Calculated properties

Calculations on SiMe3(NHSiMe3) adsorbed on fluorinated rutile TiO2(110), with 5.2 terminal F and 5.2 bridging F per nm² (coverage 0.87 per nm², intact) with r2SCAN+rVV10 (remark: the gap nearly closes, so it's sensitive to the cell and method; the surface is metastable, as it has a lower form; at best metastable, as a reacted form is lower in r2SCAN+rVV10) yield a net atoms-in-molecules (Bader) charge on the adsorbate of 0.36 e, an adsorption-induced vacuum level shift of -1.10 eV and a size of the Hirshfeld-partitioned spin moment on the adsorbed species of 0.33 μ_B. With r2SCAN+rVV10, we obtain for GaEt3 adsorbed on aminated monoclinic HfO2(001), with 3.8 bridging NH2 and 3.8 bridging OH per nm² (undissociated, 0.95 molecules/nm²) (remark: the surface is metastable, as it has a lower form) a net atoms-in-molecules (Bader) charge on the adsorbate of -0.06 e and an adsorption-induced vacuum level shift of 0.57 eV. Calculations on Ru(acac)2(CO)2 adsorbed on Ru(0001) precovered with 5.7 CO per nm² (1.59 nm² cell, acac: acetylacetonate) with rev-vdW-DF2 yield a net QTAIM charge on the adsorbate of -0.48 e, an adsorption-induced work function change of -1.30 eV and a largest harmonic frequency of the adsorbed species of 3119 cm-1. With rev-vdW-DF2, we obtain for the SiH₃SiH₂/NiSi(111) adsorption system (Ni/Si-terminated, 1.7 CH₂CHCH₂/nm² preadsorbed) (supercell area of 1.16 nm²) a net QTAIM charge on the adsorbate of -0.10 e, an adsorption-induced work function change of -0.08 eV and a largest harmonic frequency of the adsorbed species of 2153 cm-1. Calculations on adsorbed CH₃C on Al-terminated Ni₂Al₃(101̄1) with rev-vdW-DF2 yield a net QTAIM charge on the adsorbate of -2.27 e, a ΔWF on adsorption, 1.21 nm² per adsorbate of -0.11 eV and a largest harmonic frequency of the adsorbed species of 2952 cm-1. With rev-vdW-DF2, we obtain for Al(CH₃)₂Cl adsorbed on the Al-terminated RuAl(100) surface precovered with 14.9 Al atoms/nm² (supercell area of 1.07 nm²) (remark: the layer is metastable) a net QTAIM charge on the adsorbate of -0.25 e, an adsorption-induced work function change of 0.20 eV and a largest harmonic frequency of the adsorbed species of 3012 cm-1. Calculations on GeH₄ on H-terminated 4H-SiC(0001), all top-layer Si dangling bonds capped by H (undissociated, 1.02 molecules/nm²) with r2SCAN+rVV10 yield a net atoms-in-molecules (Bader) charge on the adsorbate of 0.00 e and an adsorption-induced vacuum level shift of -0.01 eV. Calculations on Sc(Me-amd)Cp2 adsorbed on Al/Sc-terminated Al3Sc(111) precovered with 2.0 Me-amd per nm² (2.03 nm² cell, Me-amd: N,N'-dimethylacetamidinate) with rev-vdW-DF2 yield a net QTAIM charge on the adsorbate of -0.04 e, an adsorption-induced work function change of -0.31 eV and a largest harmonic frequency of the adsorbed species of 3144 cm-1.